Calculated properties

## CaGe2As2 in R-3m, sheet, 2 layers
HSE06 results
ionization potential (IP): 3.91 eV

## La5PbSiO12 in C2
r²SCAN results
average DOS within approximately ±0.4 eV of the Fermi level: 0.593 states/eV per atom
G_VRH: 51.05 GPa
isotropic Young's modulus in the Voigt–Reuss–Hill (VRH) scheme: 135.6 GPa
largest normal-mode wavenumber at the simulation cell's Brillouin-zone center: 619.6 cm^-1
Poisson's ratio (Hill): 0.328
longitudinal wave velocity of the polycrystalline aggregate: 5.602 km s⁻¹

## Sr4GeTeI2 in #10, antimony at the germanium position (Sb_Ge), 1 in 4
r2SCAN+rVV10 results
ΔE_sub: -1.23 eV

## MoCo2Al in #225, (110) surface, 10.3 Å film
PBEsol results
surface formation energy: 2.21 J/m^2

## Ag2CuSn in #59
PET-OMat-S (machine-learned potential) results
ΔEf: 0.04 eV per atom

## Sc2NiAl8 in #123, neutral nickel antisite on the aluminum site (Ni_Al) (site 3 of 3), 44-atom cell, from the pure elements
HSE06 results
remark: doubtful: it includes the strain energy of another functional's geometry
formation energy E_f: -0.13 eV

## fergusonite gadolinium tantalate in #15, (110) surface, 4.8 Å film
HSEsol results
remark: doubtful: it includes the strain energy of another functional's geometry
surface formation energy: 1.17 J/m^2

## BaMg4Ge3 in P4/mmm, neutral Ge vacancy (5-fold site), 32-atom cell
r²SCAN results
average outward displacement of the defect's nearest neighbors: 0.000 Å
greatest distance moved by any host atom: 0.075 Å

## CsScMnBr6 in #149, (11-20) surface, 6.8 Å film
CHGNet 0.3.0 (machine-learned potential) results
surface formation energy: 0.05 J/m^2

## AsP3 in #6, two-dimensional structure, 4 layers
HSE06+D3(BJ) results
remark: doubtful
work function φ: 4.15 eV

## Ti2Ni2Cu2InAl in #115, neutral titanium vacancy (V_Ti) (14-fold site), 32-atom cell
HSEsol results
average DOS within approximately ±0.4 eV of the Fermi level: 0.387 states/eV per atom

## MoFePtNi in #119, (100) surface, 7.2 Å film
BEEF-vdW results
remark: doubtful: it includes the strain energy of another functional's geometry
surface formation energy: 2.40 J/m^2

## KLaSiSe4 in #4, gallium at the silicon position (Ga_Si), 1 in 4
r²SCAN results
theoretical max. energy gap near EF: 2.186 eV
theoretical energy separation between the highest filled and lowest empty states: 0.000 eV

## FeCo4Al3 in P4/mmm
r²SCAN results
average DOS within approximately ±0.2 eV of the Fermi level: 0.246 states/eV per atom
degree of spin polarisation around EF: 42.43 %
G_VRH: 128.8 GPa
isotropic Young's modulus in the Voigt–Reuss–Hill (VRH) scheme: 315.5 GPa
second-order elastic constant C11: 331.6 GPa
second-order elastic constant C12: 116.2 GPa

## LuPb2 in I4/mmm, (100) surface, 9.6 Å film
r2SCAN+SOC results
work function φ: 3.87 eV

## BaCaLa2Rh in P2/m, Sr substituting for Ca, 1 in 6
HSE06 results
ΔE_sub: 0.23 eV